- isolated neutral He–V atom pair, lowest state found, referenced to the free atoms: scalar-relativistic PBE0 (remark: not checked against measurements) interaction energy at a separation of 2 Å 0.194 eV, interaction energy at a separation of 2.2 Å 0.141 eV, interaction energy at a separation of 2.4 Å 0.106 eV